Computed values

Task: estimate the DD-r²SCAN result for F on C's site in 3C-SiC in F-43m (in its lowest form at each charge) (remark: not checked against measurements).
Answer: defect relaxation volume in charge state +1 at EF = E_VBM 4.3 Å3, relaxation volume in charge state +1 with the Fermi level at the conduction band minimum 4.0 Å3, lowest (most negative or least positive) strain derivative of the formation energy among defect orientations, (001) biaxial tension, charge state +1, Fermi level at the valence band maximum -177 meV/%, max. slope of formation energy vs. (001) biaxial tensile strain across orientational variants of the defect, q = +1, EF = VBM 101 meV/%, lowest slope of formation energy vs. tensile strain among defect orientations, uniaxial stress along [110], charge +1, Fermi level at the valence band maximum -94 meV/% and formation energy change per unit tensile strain under [110] uniaxial stress, highest value over orientations, q = +1, EF at the valence band maximum 106 meV/%

Q: What does HSE06 give for Mn at a substitutional site (Mn_Si) in diamond cubic elemental silicon in Fd-3m (minimum-energy configuration at every charge state)?
A: The defect relaxation volume in charge state +1 at EF = E_VBM is 6.3 Å3, the relaxation volume in charge state +1 with the Fermi level at the conduction band minimum is 3.4 Å3, the change in formation energy per unit tensile biaxial strain in the (001) plane for charge state +1 with the Fermi level at the valence band maximum is -48 meV/% and the ∂E_form/∂ε for [110] uniaxial loading with free lateral relaxation, tensile strain positive, charge +1, Fermi energy at the VBM is -23 meV/%.

Task: estimate the HSE06 result for substitutional W on the Hf site (W_Hf) in ferroelectric orthorhombic hafnium(IV) oxide (minimum-energy configuration at every charge state) (remark: not checked against measurements).
Answer: relaxation volume ΔV_rel of the 0 charge state -2.5 Å3